Task: estimate the DFT (PBEsol) result for Cd(Ag) in hexagonal Au₃Ag₂In₃ in No. 193 (substitution level 1/8).
Answer: substitution energy -0.09 eV

Task: estimate the hybrid DFT (HSE06) result for P substituting for S (next to 3 In and 1 Mg) in MgMnIn4S8 in R3m (1 in 16) (remark: not the ground state; doubtful: it includes the strain energy of another functional's geometry).
Answer: substitution energy 2.88 eV

Task: estimate the DFT (PBEsol) result for Bi(Ge) in tetragonal Ni₅GeSi in No. 123 (substitution level 1/4).
Answer: substitution energy 1.89 eV

Q: What does DFT (LDA) give for Pb(Al) (next to 6 Al and 6 Nb) in tetragonal Nb₃Al₅ in No. 123 (substitution level 1/20) (remark: doubtful: it includes the strain energy of another functional's geometry)?
A: The substitution energy is 1.89 eV.